First-principles data

Crystal, Case, Theory, Remark, ω_harm [1/cm]
clean Si(001)-(2×1) surface, "band of the antisymmetric Si-H stretch of SiH2 bonded to Si (mixed with the Si-H stretch of SiH2 bonded to Ge and Si; one mode per cell) at the reacting site after the step Si2H6(g) → Si2H5* + H* (at the two atoms of one dimer (bare Si and bare Ge)), cell covering 2.4 square nanometres", DFT-PBEsol, the product may have lower forms, 2136
amorphous SiO2 with 4.1 OH per nm², "gain peak (mostly the O-H stretch of hydrogen-bonded OH bonded to Si; the lower in wavenumber of 2 such) in the infrared difference spectrum (after less before, reacting groups only, field normal to the surface, 20 cm-1 line width) of the step O-SiHCl2* + H2O → O-SiHCl(OH)* + HCl (earlier: SiHCl3 binds at O-H and loses Cl as HCl), 1.5 nm² cell", r2SCAN+rVV10, "such values missed their lab check in r2SCAN+rVV10; one small patch, and a learned potential made the glass; the product may have lower forms", 3212